{"compound": "rocksalt yttrium phosphide", "space_group": "Fm-3m", "method": "DFT-PBEsol", "Poisson's ratio (Hill average)": 0.221, "longitudinal speed of sound in a polycrystal [km/s]": 6.225, "transverse speed of sound in a polycrystal [km/s]": 3.724, "elastic Debye temperature [K]": 438.1}